DFT results

KMgSbCl6 (P312), Ge substituting for Sb, 25% Ge | HSE | theoretical largest energy gap near the Fermi level: 2.303 eV | theoretical energy gap between occupied and unoccupied states: 1.093 eV | total magnetization of the cell: 1 μB | maximum local spin moment: 0.295 μB
orthorhombic selenium dioxide (SeO₂) (#26), antimony dopant on a selenium site (SbSe) (site 2 of 2), 1 of 8 replaced | LDA | theoretical largest energy gap near the Fermi level: 1.447 eV | theoretical energy gap between occupied and unoccupied states: 0.285 eV
tetragonal Al₂B₃N₅ (#119), indium dopant on a boron site (InB) (site 2 of 2), 16.7% In doping | LDA | theoretical largest energy gap near the Fermi level: 2.506 eV | theoretical energy gap between occupied and unoccupied states: 2.506 eV
Ni3Se4O10Cl2 (C2/m), Fe substituting for Ni (site 1 of 2), 11.1% Fe | HSE (remark: not the ground state) | theoretical largest energy gap near the Fermi level: 3.303 eV | theoretical energy gap between occupied and unoccupied states: 3.303 eV | total magnetization of the cell: 20 μB | maximum local spin moment: 3.623 μB